Compound	Space group	System	Method	Bulk modulus [GPa]	expt.
calcium arsenate	C2/c	-	r2SCAN	98	-
Ce7 Ni2 O16	I4_1/amd	-	r2SCAN+U	179	-
PaFe	Cmcm	no spin	r2SCAN+rVV10	151	-
arsenic(III) sulfide	I2_13	-	r2SCAN+rVV10	5	As2S3 (amorphous): bulk modulus 13 GPa (adiabatic)
trigonal hafnium molybdate	P-31c	-	r2SCAN	22	-
Ca1 Ga3 Ni1 Y1	I-4m2	-	PBEsol	69	-
Cs1 Sc3 Te4	R-3m	-	r2SCAN	44	-
Co3 Ge3 K1 La1	P4/nmm	-	r2SCAN+rVV10	46	-